According to HSE12, monoclinic CrPO5 (space group Cc) has a computed largest spacing between adjacent energy levels near the Fermi level of 3.667 eV, a computed electronic gap between occupied and empty levels of 3.667 eV and a largest atomic spin magnetic moment of 1.015 Bohr magnetons. According to PET-OMat-S (machine-learned potential), the point defect Mg_Sn (site 1 of 3) in trigonal ordered Sn1.5Si5.5C (space group P3m1) (sublattice concentration 1/9) has an energy of substitution of 0.10 eV.